Calculated properties

Ba2Au (R-3m, no. 166)
functional: LDA (VWN)
N(E) within ~0.2 eV of EF: 0.868 states/eV per atom
average vF: 4.054 10⁵ m/s

HgPb4S5 (R-3m, no. 166)
functional: MS1
calculated bandgap energy: 0.7 eV

cubic double perovskite barium zinc tungstate
functional: HSE06@PBE
calculated min. direct gap: 4.937 eV

BeCd2Hg3Te6 (P3m1)
functional: r2SCAN
calculated min. direct gap: 0.314 eV

InGaBP3 (P3m1)
functional: PBEsol
lowest ω_opt(Γ) (< 0 if imaginary): 55.10 1/cm

WRu5 (P-62m, no. 189)
functional: r2SCAN
lowest ω_opt(Γ) (< 0 if imaginary): 137.8 1/cm

TiAl (titanium monoaluminide) (Pnma, no. 62)
functional: PBEsol+DMFT
calculated bandgap energy: 0.0 eV
lab value: TiAl (phase not stated): band gap 0 eV (metallic, no gap)

InGeCrF6 (P3)
functional: rVV10
remark: without LO-TO splitting
maximum zone-center phonon frequency (no LO-TO splitting): 533 1/cm